formula  symmetry  method  remark  ΔHf [eV/atom]
CaPt2ZnSi  P4/nmm, tetragonal  AM05  -  -0.85
Mn2CrSe4  P-42m, tetragonal  DFT (LDA)  doubtful: it includes the strain energy of another functional's geometry  -0.09
Ti2V2C3N  R-3m  MACE-MPA-0 (machine-learned potential)  -  -0.90
PdAuAg2In6  P2, monoclinic  SCAN  doubtful: it includes the strain energy of another functional's geometry  -0.15
P8S9  R-3m, rhombohedral  r2SCAN+D3(BJ)  -  0.04
Ba2Bi2O5  P2_1/c, monoclinic  DFT-PBEsol  -  -2.02
Sr5PbSe6  P-31m  DFT-HSE06  -  -1.91
LiCd2AlTe4  I-42m, tetragonal  AM05  -  -0.50
CaBeSbH  P3m1, trigonal  DFT-PBEsol  -  -0.59
Cr5NiSe8  P2/m  PET-OMat-S (machine-learned potential)  -  -0.47
La2Pt3ZnSb4  P-4m2, tetragonal  MACE-MPA-0 (machine-learned potential)  -  -0.80
FePdNi  Ama2, orthorhombic  PET-OMat-S (machine-learned potential)  -  -0.03
Mg4In3Ga  P4/mmm, tetragonal  MS1  -  -0.16
LuCuMgAs2  P3m1, trigonal  PBEsol+D3  doubtful: it includes the strain energy of another functional's geometry  -0.77
Sc2Ru4GaIn  P4/mmm, tetragonal  AM05  doubtful: it includes the strain energy of another functional's geometry  -0.31
InB3AsSb3  Pmm2  DFT-r2SCAN  -  0.30
Pd4NiAuIn6  I4/mmm, tetragonal  DFT-r2SCAN  -  -0.40
C2H6Zn  P21/c  MACE-MPA-0 (machine-learned potential)  doubtful: it includes the strain energy of another functional's geometry  -0.16
BeCdGe2As4  I-4  DFT-PBEsol  -  -0.08
CdHgSe2  P-4m2  PET-OMat-S (machine-learned potential)  -  -0.41
CuHgAlTe3  Cm  DFT-PBEsol  -  -0.23
Ni2Se3  R-3, rhombohedral  DFT-PBEsol  -  -0.33
PdPt6Sn4  P3m1  AM05  doubtful: it includes the strain energy of another functional's geometry  -0.35
Pb3Hg2ZnTe6  Cm  SCAN  doubtful: it includes the strain energy of another functional's geometry  -0.23